Computed values

| Compound | Space group | System | Method | Remark | Result |
|---|---|---|---|---|---|
| ReWSSe₃ | Pmn2₁, no. 31 | atomically thin sheet, 1-layer | rVV10 | doubtful: the cells may differ in a second way, such as a distortion that only some of them made, so their differences needn't come from the stated change | DOS within ~0.2 eV of E_F 0.453 states/eV per atom |
| Cs3SbTe3 | R3m | Ge substituting for Sb, 1 in 4 | DFT-LDA | doubtful: it includes the strain energy of another functional's geometry | ΔE_sub 0.64 eV |
| Bi₂CoLa₄ | I4/mmm, no. 139 | - | SOGGA | doubtful: it includes the strain energy of another functional's geometry | ΔH_f -0.64 eV per atom |
| Au₄BaAs₂ | C2/m, no. 12 | - | r2SCAN meta-GGA | - | ΔH_f -0.38 eV per atom |
| Al₄NiSc | P2₁/m, no. 11 | (110) surface plane, thickness t = 7.6 Å | HSE06 hybrid DFT | doubtful: it includes the strain energy of another functional's geometry | surface energy σ 1.75 J/m^2 |
| Ag₂PrLaO₅ | Cm, no. 8 | - | mBEEF | - | net spin moment 0.16 μB per atom |
| HgKSe | C2/m, no. 12 | (001) surface plane, thickness t = 14.5 Å | WC | - | calculated E_g^dir 0.952 eV |
| MoNbS₂Se₂ | C2/m, no. 12 | - | HISS | - | calculated energy band gap 0.00 eV |
| ZrHfCS | P3̄m1, no. 164 | neutral antisite S on the C sublattice (next to 6 Zr), supercell size: 32 atoms, reference: pure elements | HSE06 hybrid DFT | doubtful: it includes the strain energy of another functional's geometry | formation energy E_f 0.33 eV |
| Ge₆SSe₄Te | P1, no. 1 | neutral antisite Se on the Ge sublattice (site 6 of 6), supercell size: 24 atoms, reference: pure elements | GGA-PBEsol | - | formation energy E_f 1.39 eV |
| Y3PtIn5 | P-62m | - | r2SCAN meta-GGA | - | DOS within ~0.2 eV of E_F 0.266 states/eV per atom |
| Al₂Cu₃CoHf₂ | P3m1, no. 156 | Ni replacing Cu (next to 3 Al, 3 Co, 1 Cu and 4 Hf), on 1 of 12 sublattice sites | HSE06 hybrid DFT | - | DOS within ~0.4 eV of E_F 0.376 states/eV per atom |
| CuRh₅ | P4/mmm, no. 123 | (110) surface plane, thickness t = 5.7 Å | DFT-LDA | - | work function Φ 5.31 eV |
| AuNbHf | P4/nmm, no. 129 | - | r2SCAN meta-GGA | - | DOS within ~0.4 eV of E_F 0.738 states/eV per atom |
| CuCoAs | P4/nmm | - | GGA-PBEsol | - | DOS within ~0.4 eV of E_F 0.680 states/eV per atom; DOS spin polarization near E_F 4.36 %; largest local spin magnetic moment μ_spin 0.128 Bohr magnetons |
| Ti₂YS₄I | P4/mmm, no. 123 | - | PET-OMAD-S (machine-learned potential) | without LO-TO splitting | maximum zone-center phonon frequency (no LO-TO splitting) 383 cm^-1 |
| AlZn₃ | P4/mmm, no. 123 | neutral Zn vacancy (next to 4 Al and 8 Zn), 32 atoms per supercell | r2SCAN meta-GGA | - | mean outward relaxation of the nearest neighbours around the defect -0.040 angstrom; largest atomic shift in the host crystal 0.084 angstrom |
| CuCs₅Sb₂ | R3̄m, no. 166 | neutral Sb vacancy, supercell size: 32 atoms, reference: pure elements | DFT-LDA | doubtful: it includes the strain energy of another functional's geometry | formation energy E_f 3.36 eV |
| ordered NbW₂.₅Mo₂.₅ | C2/m, no. 12 | Re replacing W (next to 3 Mo, 2 Nb and 3 W), Re doping level: 6.67% | r2SCAN meta-GGA | - | DOS within ~0.4 eV of E_F 0.462 states/eV per atom |
| Sn3Ge2Si7 | P3m1 | - | HISS | - | calculated widest band gap in the vicinity of the Fermi level 0.992 eV; calculated energy separation between the highest filled and lowest empty states 0.992 eV |
| Mn₆WMo₂Si₃ | C2/m, no. 12 | - | GGA-PBEsol | - | ΔH_f -0.31 eV per atom |
| AlGa₂AsTe₃ | Cm, no. 8 | (010) surface plane, thickness t = 4.1 Å | r2SCAN meta-GGA | - | calculated energy band gap 2.16 eV |
| AuV₅ | Cmmm, no. 65 | Pd replacing Au, on 1 of 4 sublattice sites | r2SCAN meta-GGA | - | lattice constant a 4.404 angstrom; length of lattice vector b 12.27 angstrom; c-axis lattice parameter 3.049 angstrom; average bond length at the dopant site (14 nearest neighbors) 2.807 angstrom; relative change in mean atomic volume -0.713 % |
| Ag₆Pt₅ | - | thin film exposing the (100) face, ~9 Å thick ({211} of the parent cubic lattice) | HSE06 hybrid DFT | - | calculated energy band gap 0.00 eV |
| YTiNO2 | I212121 | neutral O interstitial, 40-atom cell, from the pure elements | SevenNet-l3i5+D3(BJ) (machine-learned potential) | - | formation energy E_f 1.04 eV |
| MnKCl₃ | P1̄, no. 2 | neutral Cl vacancy (site 3 of 3), supercell size: 30 atoms, reference: pure elements | DFT-LDA | doubtful: it includes the strain energy of another functional's geometry | formation energy E_f 4.23 eV |
| MnP-type PtSi | - | Nb replacing Si, on 1 of 16 sublattice sites | rev-vdW-DF2 | doubtful: it includes the strain energy of another functional's geometry | ΔE_sub 1.51 eV |
| tetragonal perovskite NbKO₃ | - | - | HSE06 hybrid DFT | - | calculated widest band gap in the vicinity of the Fermi level 2.897 eV; calculated energy separation between the highest filled and lowest empty states 2.897 eV |
| LaCsTe₂ | R3̄m, no. 166 | - | BEEF-vdW | doubtful: it includes the strain energy of another functional's geometry | ΔH_f -1.53 eV per atom |
| rock salt InP | - | Ta replacing In, on 1 of 16 sublattice sites | r2SCAN meta-GGA | - | DOS within ~0.4 eV of E_F 0.348 states/eV per atom |
| Cu₂SmSi₂ | C2/m, no. 12 | - | GGA-PBEsol | - | DOS within ~0.4 eV of E_F 1.655 states/eV per atom; largest local spin magnetic moment μ_spin 5.458 Bohr magnetons |
| AlSr₂BaO₄F | I4/mcm, no. 140 | Bi replacing Sr, on 1 of 8 sublattice sites | BLYP | doubtful: it includes the strain energy of another functional's geometry | ΔE_sub 6.62 eV |